{"compound": "KRuF2Cl2", "space_group": "P4/mmm, no. 123", "method": "DFT-HSE06", "largest local magnetic moment (spin contribution) [μB]": 0.904}
{"compound": "MgReF6", "space_group": "R-3, no. 148", "system": "at a pressure of 10 GPa", "method": "TASK", "net spin moment [μB per atom]": 0.38}
{"compound": "InGa2Al3P6", "space_group": "P3m1", "method": "SOGGA11-X", "mean atomic volume [Å³/atom]": 21.4}
{"compound": "NaAgGaAlO4", "space_group": "C2, no. 5", "method": "SevenNet-l3i5 (machine-learned potential)", "polycrystalline shear modulus in the Voigt-Reuss-Hill approximation [GPa]": 30.79, "isotropic Young's modulus in the Voigt–Reuss–Hill (VRH) scheme [GPa]": 82.97, "highest zone-center phonon frequency of the computed cell [cm⁻¹]": 785.7, "relative energy vs. the I-4 ordering with 100% heteroatomic pairs [meV per atom]": -1.073, "νH": 0.347, "aggregate compressional wave velocity VP [km/s]": 5.394}
{"compound": "RbVOI4", "space_group": "C2/m, no. 12", "method": "r2SCAN+D3(BJ)", "mean atomic volume [Å³/atom]": 32.7}
{"compound": "SbSe2", "space_group": "C2/m, no. 12", "system": "+2% isotropic strain within the (001) plane", "method": "DFT (LDA)", "calculated bandgap energy [eV]": 0.56}
{"compound": "HfPtVS6", "space_group": "P-31c, no. 163", "method": "rev-vdW-DF2", "density of states N(E) averaged over approximately EF ± 0.4 eV [states/eV per atom]": 0.402, "DOS spin polarization near EF [%]": 85.73, "largest local magnetic moment (spin contribution) [μB]": 1.082, "relative energy E_rel (reference: P312 ordering) [meV per atom]": -0.344}
{"compound": "Ag2Al2S2TeSe", "space_group": "P1, no. 1", "system": "P1 ordered phase, 58% dissimilar pairs", "method": "PET-OMat-S (machine-learned potential)", "relative energy vs. the P1 ordering with 67% heteroatomic pairs [meV per atom]": 65.20}
{"compound": "Hf3Zr3PtSb2", "space_group": "P-62m", "system": "+1% biaxial strain in the (0001) plane", "method": "DFT-r2SCAN", "mean atomic volume [Å³/atom]": 21.8}
{"compound": "SnZnSeTe", "space_group": "Cc, no. 9", "method": "DFT-PBEsol", "remark": "doubtful: the gap is so narrow that the bands may be inverted", "CBM effective mass [m_0]": 0.26}
{"compound": "Mg3S2Te", "space_group": "P-3m1, no. 164", "method": "DFT-HSE06", "length of lattice vector a [Å]": 3.847, "length of lattice vector c [Å]": 18.88, "theoretical density [g/cc]": 3.633, "avg. NN distance rNN [Å]": 2.706, "shortest Mg–neighbor distance in the first coordination shell [Å]": 2.655, "longest Mg–X distance (X = first-shell neighbor) [Å]": 2.864}
{"compound": "Nb3Ru4Ag", "space_group": "I4/mmm, no. 139", "method": "PET-OMat-S (machine-learned potential)", "E_f [eV per atom]": -0.09}